Calculated properties

- amorphous phase of GeSe, reaction Ge-Ge + HCl → Ge-Cl + H-Ge of one molecule with one Ge-Ge bond, at one 2.6 Å bond picked for a low transition state, with the attacked Ge bonded to 3 Se and 1 Ge, and the leaving Ge to 2 Se and 1 Ge at angles of 92° and 93° to the bond, in the product: r2SCAN+rVV10 (remark: a learned potential made the glass; the attacked bond doesn't fully break) distance from the attacked Ge to the leaving Ge 2.50 Å, distance from the attacked Ge to the molecule's Cl 2.39 Å, distance from the molecule's Cl to the transferred H 3.11 Å, distance from the leaving Ge to the transferred H 1.54 Å